Calculated properties

amorphous iron-cobalt-zirconium-boron (58 at.% Fe, 16 at.% Co, 5 at.% Zr and 21 at.% B)
functional: r2SCAN
remark: a learned potential made the glass
density: 7.45 g/cm³

amorphous Ba-doped SiO2 (16 cation % Ba)
functional: r2SCAN+rVV10
remark: a learned potential made the glass
density: 2.90 g/cm³